baddeleyite-type HfO2, substitutional tin impurity at the hafnium site next to a substitutional fluorine impurity at the oxygen site, defect charge -1, O site with CN = 3, host d(O–Hf) = 2.04–2.14 Å by DFT (r2SCAN) → mean Bader charge on 2 Hf atoms at 3.4 Å from the defect centre 2.63 e, mean Bader charge on 2 O atoms at 3.4 Å from the defect centre -1.35 e, O Bader charge (one atom, 3.5 Å from the defect center) -1.30 e, net Bader charge of one oxygen atom located 3.6 Å from the center of the defect, for the lower-valued of 2 kinds of site there -1.36 e, Bader charge of one O atom 3.6 Å from the defect center (higher value of the 2 types at that distance) -1.30 e, O Bader charge (one atom, 4.5 Å from the defect center) -1.35 e